DFT results

Cu on Ta's site in amorphous Ta50Si20N30, mean over sites | RPBE on r2SCAN geometries (remark: not checked against measurements; a learned potential made the glass; sites were chosen for an easy hop of the host's atom) | defect-pair binding energy with a neighbouring V_Ta (positive: attractive, negative: repulsive): 0.17 eV
Cu at an Ta site in a-TaN, average over sites | PBEsol on r2SCAN geometries (remark: not checked against measurements; a learned potential made the glass; some hops differ from the host atom's; only 1 site gave a value; sites were chosen for an easy hop of the host's atom) | defect-pair binding energy with a neighbouring V_Ta (positive: attractive, negative: repulsive): 0.31 eV
Cu on Ta's site in amorphous Ru50Ta50, mean over sites | r²SCAN (remark: not checked against measurements; a learned potential made the glass; only 2 sites gave a value; sites were chosen for an easy hop of the host's atom) | defect-pair binding energy with a neighbouring V_Ta (positive: attractive, negative: repulsive): 0.01 eV | vacancy exchange barrier with a neighboring Ta vacancy: 0.54 eV
In at an Ta site in a-Ta4N5, average over sites | RPBE on r2SCAN geometries (remark: not checked against measurements; a learned potential made the glass; only 2 sites gave a value; sites were chosen for an easy hop of the host's atom) | defect-pair binding energy with a neighbouring V_Ta (positive: attractive, negative: repulsive): 0.05 eV
Sn at an Ta site in a-Ru50Ta50, average over sites | PBEsol on r2SCAN geometries (remark: not checked against measurements; a learned potential made the glass; only 2 sites gave a value; sites were chosen for an easy hop of the host's atom) | defect-pair binding energy with a neighbouring V_Ta (positive: attractive, negative: repulsive): 0.22 eV | vacancy exchange barrier with a neighboring Ta vacancy: 0.20 eV
B on Ta's site in amorphous Ru50Ta50, mean over sites | RPBE on r2SCAN geometries (remark: not checked against measurements; a learned potential made the glass; some hops differ from the host atom's; only 1 site gave a value; sites were chosen for an easy hop of the host's atom) | defect-pair binding energy with a neighbouring V_Ta (positive: attractive, negative: repulsive): 0.35 eV
Mo at an Ta site in a-Cu50Ta50, average over sites | r²SCAN (remark: not checked against measurements; a learned potential made the glass; some hops don't start from their lowest state; only 2 sites gave a value; sites were chosen for an easy hop of the host's atom) | defect-pair binding energy with a neighbouring V_Ta (positive: attractive, negative: repulsive): -0.37 eV | vacancy exchange barrier with a neighboring Ta vacancy: 0.65 eV
Mo at an Ta site in a-Ta36Si14N50, average over sites | PBEsol on r2SCAN geometries (remark: not checked against measurements; a learned potential made the glass; only 1 site gave a value; sites were chosen for an easy hop of the host's atom) | defect-pair binding energy with a neighbouring V_Ta (positive: attractive, negative: repulsive): -0.81 eV
Au at an Ta site in a-Ta4N5, average over sites | PBEsol on r2SCAN geometries (remark: not checked against measurements; a learned potential made the glass; some hops differ from the host atom's; only 2 sites gave a value; sites were chosen for an easy hop of the host's atom) | defect-pair binding energy with a neighbouring V_Ta (positive: attractive, negative: repulsive): -0.89 eV
P on Ta's site in amorphous Ta4N5, mean over sites | PBEsol on r2SCAN geometries (remark: not checked against measurements; a learned potential made the glass; some hops differ from the host atom's; only 2 sites gave a value; sites were chosen for an easy hop of the host's atom) | defect-pair binding energy with a neighbouring V_Ta (positive: attractive, negative: repulsive): 0.56 eV | activation energy of the vacancy hop relative to that of Ta itself (difference in barriers minus vacancy binding): -0.63 eV
Rh at an Ta site in a-Ru37Ta37N26, average over sites | RPBE on r2SCAN geometries (remark: not checked against measurements; a learned potential made the glass; only 2 sites gave a value; sites were chosen for an easy hop of the host's atom) | defect-pair binding energy with a neighbouring V_Ta (positive: attractive, negative: repulsive): -0.45 eV | vacancy exchange barrier with a neighboring Ta vacancy: 0.76 eV | activation energy of the vacancy hop relative to that of Ta itself (difference in barriers minus vacancy binding): -0.29 eV
Be on Ta's site in amorphous TaN, mean over sites | RPBE on r2SCAN geometries (remark: not checked against measurements; a learned potential made the glass; some hops don't start from their lowest state; some hops differ from the host atom's; only 2 sites gave a value; sites were chosen for an easy hop of the host's atom) | defect-pair binding energy with a neighbouring V_Ta (positive: attractive, negative: repulsive): 0.36 eV | activation energy of the vacancy hop relative to that of Ta itself (difference in barriers minus vacancy binding): -1.11 eV